Simulation summary

LiAgO (I4/mmm) by r2SCAN meta-GGA → ΔEf -1.12 eV per atom